| compound | symmetry | functional | remark | theoretical band gap [eV] | measured |
|---|---|---|---|---|---|
| monoclinic AgGaGe2Se6 | Cc | HSE | - | 2.16 | AgGaGe2Se6 (phase not stated): optical gap 2.32 eV (single crystal, 100 K) |
| tetragonal Y2MnAuC | P4/mmm | r²SCAN | - | 0.00 | - |
| monoclinic Pr2Nd2NCl5 | C2/m | HSE | 4f levels left out | 0.00 | - |
| Zn2TeS | P-4m2 | HSE | - | 1.91 | ZnS0.5Te0.5 (alloy): band gap 2.36 eV |
| Eu2CuN2 | I4/mmm | HSE | - | 0.00 | - |
| cubic Na8ZrP4 | Fd-3m | HSE | - | 2.12 | - |
| monoclinic Ag3TeSe2 | P21/m | HSE | - | 0.00 | - |
| triclinic KAgHF6 | P1 | HSE | - | 2.53 | - |